splitting of chemisorbed SiBr₃I into adsorbed SiBr₂I and a bromine adatom on Si-terminated MoSi₂(112) with the tetragonal structure / harmonic transition-state theory on r2SCAN+rVV10//rev-vdW-DF2 (remark: the same calculation in rev-vdW-DF2 missed its lab check on barriers) / base-10 logarithm of the per-site reverse rate constant in s⁻¹ at 300 °C and unit coverages -1.6 / log10 of the reaction probability per incident gas molecule at 300 °C 0.0
RhCl₂(a) → RhCl(a) + Cl(a) on the Rh(111) surface with a preadsorbed silicon density of 15.9 atoms/nm², 1.01 nm² cell / harmonic transition-state theory on rev-vdW-DF2 (remark: this method missed its lab check on clean surfaces' barriers) / base-10 logarithm of the per-site reverse rate constant in s⁻¹ at 300 °C and unit coverages 10.0
the reaction SiH3N(C(CH3)(NCH3))(CH3)* → SiH2N(C(CH3)(NCH3))(CH3)* + H* on Ru(10-15) / harmonic transition-state theory on r2SCAN+rVV10//rev-vdW-DF2 (remark: the same calculation in rev-vdW-DF2 missed its lab check on barriers; it probably has a faster way to split) / base-10 logarithm of the per-site reverse rate constant in s⁻¹ at 300 °C and unit coverages 9.6 / log10 of the reaction probability per incident gas molecule at 300 °C 0.0
SiH₄* + Br* → SiH₃* + HBr* over Mo(110) at an Br precoverage of 6.2 per nm², 1.12 nm² cell / harmonic transition-state theory on r2SCAN+rVV10//rev-vdW-DF2 (remark: the same calculation in rev-vdW-DF2 missed its lab check on clean surfaces' barriers; an adsorbed state may be short-lived; the barrier may be too high, as the path starts above the reactants' lowest state; only an estimate, as no saddle converged; further bonds break past the saddle) / base-10 logarithm of the per-site reverse rate constant in s⁻¹ at 300 °C and unit coverages 8.3
Cl loss from SiCl₃I* to give SiCl₂I* and Cl* on Si-terminated C49-TiSi₂(021) (a axis shortest, b axis longest) / harmonic transition-state theory on RPBE//rev-vdW-DF2 (remark: the surface itself rearranges; a bond is so stretched that an adsorbate may be little more than its pieces) / base-10 logarithm of the per-site reverse rate constant in s⁻¹ at 300 °C and unit coverages 1.8
reaction Al(CH3)* + H* → Al* + CH4* on Al-terminated θ-CuAl2(001) / harmonic transition-state theory on RPBE//rev-vdW-DF2 / base-10 logarithm of the per-site reverse rate constant in s⁻¹ at 300 °C and unit coverages -5.5
dissociation of adsorbed Ta(CH₂)(CH₃)₂Cl₂ into adsorbed Ta(CH₃)₂Cl₂ and CH₂ on the Si-terminated TaSi₂(10-12) surface / harmonic transition-state theory on r2SCAN+rVV10//rev-vdW-DF2 (remark: the same calculation in rev-vdW-DF2 missed its lab check on barriers; the surface itself rearranges; the barrier may be far too high, as the path may not begin at the reactant's lowest pose) / base-10 logarithm of the per-site reverse rate constant in s⁻¹ at 300 °C and unit coverages 0.4
the reaction Mo(NH2)Br2* → Mo(HBr)(NH)Br* on Mo/N-terminated β-Mo2N(001) / harmonic transition-state theory on RPBE//rev-vdW-DF2 (remark: the program warned about an electronic state; only an estimate, as no saddle converged) / base-10 logarithm of the reverse reaction rate constant in s⁻¹ at 300 °C 7.6
loss of one Br atom from adsorbed AlBrI to the surface, forming AlI* and Br*, on Al-terminated Al₃Ta(110) / harmonic transition-state theory on RPBE//rev-vdW-DF2 (remark: the surface itself rearranges) / base-10 logarithm of the per-site reverse rate constant in s⁻¹ at 300 °C and unit coverages 12.2
loss of one Cl atom from adsorbed SiClI₃ to the surface, forming SiI₃* and Cl*, on Si-terminated CoSi₂(111) / harmonic transition-state theory on RPBE//rev-vdW-DF2 / base-10 logarithm of the per-site reverse rate constant in s⁻¹ at 300 °C and unit coverages -1.0 / log10 of the reaction probability per incident gas molecule at 300 °C -16.1
surface reaction RhF₂(ads) + H(ads) → RhF(ads) + HF(ads) on the Si-terminated (011) surface of MnP-type RhSi (lattice parameters b < a < c) / harmonic transition-state theory on rev-vdW-DF2 (remark: this method missed its lab check on barriers; a bond is so stretched that an adsorbate may be little more than its pieces; the saddle is only one stage's, and another may be higher; DFT didn't follow the whole path; a reactant or product has no intact minimum) / base-10 logarithm of the per-site reverse rate constant in s⁻¹ at 300 °C and unit coverages 9.4
the reaction Al(iPr-amd)I* → AlI* + iPr-amd* on Al/Co-terminated CoAl(110), iPr-amd: N,N'-diisopropylacetamidinate / harmonic transition-state theory on RPBE//rev-vdW-DF2 (remark: the program warned about an electronic state; the barrier may be far too high, as the path may not begin at the reactant's lowest pose) / base-10 logarithm of the per-site reverse rate constant in s⁻¹ at 300 °C and unit coverages 9.5
SiI₂OCH(CH₂N(CH₃)₂)(CH₃)(ad) → dmap(ad) + SiI₂(ad) on the Ni/Si termination of NiSi(111), dmap: 1-dimethylamino-2-propoxide / harmonic transition-state theory on optB88-vdW//rev-vdW-DF2 (remark: the same calculation in rev-vdW-DF2 missed its lab check on barriers; the surface itself rearranges; a bond is so stretched that an adsorbate may be little more than its pieces) / base-10 logarithm of the per-site reverse rate constant in s⁻¹ at 300 °C and unit coverages 4.0
Ta(NH)I₃(ads) → TaNI₃(ads) + H(ads) on ε-TaN(10-11) (N termination) / harmonic transition-state theory on rev-vdW-DF2 (remark: this method missed its lab check on barriers; a reactant or product has no intact minimum; further bonds break past the saddle) / base-10 logarithm of the per-site reverse rate constant in s⁻¹ at 300 °C and unit coverages -13.1
NH₃(a) + F(a) → NH₂(a) + HF(a) step at the silicon-terminated (011) plane of IrSi (indexed with b < a < c) / harmonic transition-state theory on RPBE//rev-vdW-DF2 (remark: a lower minimum than the products' lies just after the saddle; no saddle was found on the path) / base-10 logarithm of the per-site reverse rate constant in s⁻¹ at 300 °C and unit coverages 10.1
reaction CHCHCCHCH* → CHCHC* + C₂H₂* on Si-terminated PtSi(011) (axes b < a < c) / harmonic transition-state theory on r2SCAN+rVV10//rev-vdW-DF2 (remark: the same calculation in rev-vdW-DF2 missed its lab check on barriers; a lower minimum than the products' lies just after the saddle) / base-10 logarithm of the per-site reverse rate constant in s⁻¹ at 300 °C and unit coverages 0.9
the reaction Ir(CH2CHCH2)(CO)3* + O* → Ir(CH2CHCH2)(CO)2* + CO2* on Ir(111) / harmonic transition-state theory on RPBE//rev-vdW-DF2 (remark: a lower path, on which other bonds change too, may exist; only an estimate, as no saddle converged; further bonds break past the saddle) / base-10 logarithm of the per-site reverse rate constant in s⁻¹ at 300 °C and unit coverages -5.9
splitting of chemisorbed CH₂OH into adsorbed CHOH and a hydrogen adatom on Si-terminated WSi₂(112) with the tetragonal structure / harmonic transition-state theory on optB88-vdW//rev-vdW-DF2 (remark: the same calculation in rev-vdW-DF2 missed its lab check on barriers; the surface itself rearranges) / base-10 logarithm of the per-site reverse rate constant in s⁻¹ at 300 °C and unit coverages 1.0